[HSEsol] orthorhombic RhPt5 [Cmmm]: calculated energy band gap = 0.00 eV